Computed values

When substitutional calcium on the lanthanum site (Ca_{La}) in tetragonal BaLa₂ZnS₅ (I4/mcm, tetragonal) (1 in 8) is calculated with DFT-r2SCAN, the energy of substitution is 2.5 eV.
We ran PET-MAD-S 1.6 (machine-learned potential) on rhombohedral HfTa₂Nb₂ (R-3m, rhombohedral) and found that its formation energy per atom is 0.0 eV per atom.